First-principles data

r2SCAN with spin–orbit coupling run on Nb₂P₄O₁₅ (P2₁), hole carriers (remark: The holes are so heavy that they may hop rather than move in bands, which the calculation assumes) finished: thermoelectric power at 300 K and a carrier density of 1e+18 cm⁻³ = 748 μV K⁻¹, thermoelectric power at 300 K and a carrier density of 1e+19 cm⁻³ = 550 μV K⁻¹, thermoelectric power at 300 K and a carrier density of 1e+20 cm⁻³ = 351 μV K⁻¹, thermoelectric power at 300 K and a carrier density of 1e+21 cm⁻³ = 146 μV K⁻¹
r2SCAN with spin–orbit coupling run on Rh₃YSi₂ (Imma), hole carriers (remark: The undoped crystal's own electrons and holes change the coefficient by 10 μV/K or more up to 10²¹ per cm³ at 300 K, up to 10²¹ at 600 K and up to 10²¹ at 900 K, and the second set's often at heavier doping and lower temperature too. Those values hang on the overlap, and on giving electrons and holes the same relaxation time) finished: thermoelectric power at 300 K and a carrier density of 1e+18 cm⁻³ = 9 μV K⁻¹, thermoelectric power at 300 K and a carrier density of 1e+19 cm⁻³ = 9 μV K⁻¹, thermoelectric power at 300 K and a carrier density of 1e+20 cm⁻³ = 9 μV K⁻¹, thermoelectric power at 300 K and a carrier density of 1e+21 cm⁻³ = 8 μV K⁻¹
HSE06 with spin–orbit coupling run on kyawthuite (bismuth antimonate), electrons in the conduction band finished: thermoelectric power at 300 K and a carrier density of 1e+18 cm⁻³ = -517 μV K⁻¹, thermoelectric power at 300 K and a carrier density of 1e+19 cm⁻³ = -320 μV K⁻¹, thermoelectric power at 300 K and a carrier density of 1e+20 cm⁻³ = -134 μV K⁻¹, thermoelectric power at 300 K and a carrier density of 1e+21 cm⁻³ = -29 μV K⁻¹
HSE06 with spin–orbit coupling run on AlMnSi (I4mm), hole carriers finished: thermoelectric power at 300 K and a carrier density of 1e+18 cm⁻³ = 640 μV K⁻¹, thermoelectric power at 300 K and a carrier density of 1e+19 cm⁻³ = 442 μV K⁻¹, thermoelectric power at 300 K and a carrier density of 1e+20 cm⁻³ = 249 μV K⁻¹, thermoelectric power at 300 K and a carrier density of 1e+21 cm⁻³ = 88 μV K⁻¹
r2SCAN with spin–orbit coupling run on Nb2Be17 (R-3m), electrons (remark: The undoped crystal's own electrons and holes change the coefficient by 10 μV/K or more up to 10²¹ per cm³ at 300 K, up to 10²¹ at 600 K and up to 10²¹ at 900 K, and the second set's often at heavier doping and lower temperature too. Those values, of which some even have their sign reversed, hang on the overlap, and on giving electrons and holes the same relaxation time) finished: thermoelectric power at 300 K and a carrier density of 1e+18 cm⁻³ = 4 μV K⁻¹, thermoelectric power at 300 K and a carrier density of 1e+19 cm⁻³ = 4 μV K⁻¹, thermoelectric power at 300 K and a carrier density of 1e+20 cm⁻³ = 5 μV K⁻¹, thermoelectric power at 300 K and a carrier density of 1e+21 cm⁻³ = 8 μV K⁻¹
r2SCAN with spin–orbit coupling run on CaGeO3 (C2/c), electrons finished: thermoelectric power at 300 K and a carrier density of 1e+18 cm⁻³ = -389 μV K⁻¹, thermoelectric power at 300 K and a carrier density of 1e+19 cm⁻³ = -200 μV K⁻¹, thermoelectric power at 300 K and a carrier density of 1e+20 cm⁻³ = -62 μV K⁻¹
r2SCAN with spin–orbit coupling run on SnSr₂SeS₃ (Ama2), hole carriers finished: thermoelectric power at 300 K and a carrier density of 1e+18 cm⁻³ = 586 μV K⁻¹, thermoelectric power at 300 K and a carrier density of 1e+19 cm⁻³ = 389 μV K⁻¹, thermoelectric power at 300 K and a carrier density of 1e+20 cm⁻³ = 200 μV K⁻¹, thermoelectric power at 300 K and a carrier density of 1e+21 cm⁻³ = 59 μV K⁻¹
r2SCAN with spin–orbit coupling run on Ag₅YBa₂S₆ (C2/m), electrons in the conduction band finished: thermoelectric power at 300 K and a carrier density of 1e+18 cm⁻³ = -438 μV K⁻¹, thermoelectric power at 300 K and a carrier density of 1e+19 cm⁻³ = -247 μV K⁻¹, thermoelectric power at 300 K and a carrier density of 1e+20 cm⁻³ = -96 μV K⁻¹, thermoelectric power at 300 K and a carrier density of 1e+21 cm⁻³ = -17 μV K⁻¹
r2SCAN with spin–orbit coupling run on LaTa3O9 (Pnma), electrons finished: thermoelectric power at 300 K and a carrier density of 1e+18 cm⁻³ = -677 μV K⁻¹, thermoelectric power at 300 K and a carrier density of 1e+19 cm⁻³ = -478 μV K⁻¹, thermoelectric power at 300 K and a carrier density of 1e+20 cm⁻³ = -280 μV K⁻¹, thermoelectric power at 300 K and a carrier density of 1e+21 cm⁻³ = -82 μV K⁻¹
r2SCAN with spin–orbit coupling run on ZnMgSrF₆ (P3̄1c), hole carriers (remark: The holes are so heavy that they may hop rather than move in bands, which the calculation assumes) finished: thermoelectric power at 300 K and a carrier density of 1e+18 cm⁻³ = 831 μV K⁻¹, thermoelectric power at 300 K and a carrier density of 1e+19 cm⁻³ = 632 μV K⁻¹, thermoelectric power at 300 K and a carrier density of 1e+20 cm⁻³ = 434 μV K⁻¹, thermoelectric power at 300 K and a carrier density of 1e+21 cm⁻³ = 238 μV K⁻¹
HSE06 with spin–orbit coupling run on SrBa₅Te₆ (C2/m), electrons in the conduction band finished: thermoelectric power at 300 K and a carrier density of 1e+18 cm⁻³ = -484 μV K⁻¹, thermoelectric power at 300 K and a carrier density of 1e+19 cm⁻³ = -289 μV K⁻¹, thermoelectric power at 300 K and a carrier density of 1e+20 cm⁻³ = -116 μV K⁻¹, thermoelectric power at 300 K and a carrier density of 1e+21 cm⁻³ = -25 μV K⁻¹
HSE06 with spin–orbit coupling run on Sn₃Zn₂O₈ (C2/m), electrons in the conduction band finished: thermoelectric power at 300 K and a carrier density of 1e+18 cm⁻³ = -322 μV K⁻¹, thermoelectric power at 300 K and a carrier density of 1e+19 cm⁻³ = -142 μV K⁻¹, thermoelectric power at 300 K and a carrier density of 1e+20 cm⁻³ = -38 μV K⁻¹